First-principles data

Within MACE-MPA-0 (machine-learned potential), Cr3W3B8 (P-1) is found to have a bulk modulus of 289 GPa.